Computed values

clean (110) surface of tungsten, MoCl5 adsorbed on a full inhibitor layer of diethyl sulfide (bound by Et2S → C2H5S* + C2H5*; 2.7 per nm²), less one molecule per cell,, 1.48 nm² cell; r2SCAN+rVV10 (remark: the inhibitors move aside, over an unknown barrier); nearest-neighbour distance from the molecule's Cl to surface W 2.46 Å; nearest-neighbour distance from the molecule's Mo to surface W 2.68 Å; precursor Mo height above the top non-hydrogen atom of the undisturbed layer -2.0 Å; total Bader charge of the adsorbed molecule -1.89 e